| formula | space group | theory | result |
|---|---|---|---|
| AcNi₂Si₂ | C2/c | r2SCAN | spin polarisation of the current, negative for the minority spin 0.00 %; lowest plasma frequency of any direction 2.49 eV; highest plasma frequency of any direction 3.89 eV; resistivity times mean free path 18.4 10⁻¹⁶ Ω m²; resistivity times mean free path, along the best axis 14.8 10⁻¹⁶ Ω m²; resistivity times mean free path, along the worst axis 30.7 10⁻¹⁶ Ω m² |
| Mg₂Cu₃Si | P6₃/mmc | r2SCAN | spin polarisation of the current, negative for the minority spin 0.00 %; lowest plasma frequency of any direction 4.58 eV; highest plasma frequency of any direction 6.57 eV; resistivity times mean free path 15.0 10⁻¹⁶ Ω m²; resistivity times mean free path, along the best axis 9.7 10⁻¹⁶ Ω m²; resistivity times mean free path, along the worst axis 20.6 10⁻¹⁶ Ω m² |
| delta-TaN | - | r2SCAN | spin polarisation of the current, negative for the minority spin 0.00 %; lowest plasma frequency of any direction 10.51 eV; highest plasma frequency of any direction 10.51 eV; resistivity times mean free path 5.1 10⁻¹⁶ Ω m²; resistivity times mean free path, along the best axis 5.1 10⁻¹⁶ Ω m²; resistivity times mean free path, along the worst axis 5.1 10⁻¹⁶ Ω m² |
| ordered RhIn₀.₇₅Ga₀.₂₅ | P4/mmm | r2SCAN+rVV10 | spin polarisation of the current, negative for the minority spin 0.00 %; root-mean-square Fermi velocity 7.20 10⁵ m/s; lowest plasma frequency of any direction 4.80 eV; resistivity times mean free path 16.3 10⁻¹⁶ Ω m²; resistivity times mean free path, along the best axis 12.7 10⁻¹⁶ Ω m²; resistivity times mean free path, along the worst axis 18.9 10⁻¹⁶ Ω m² |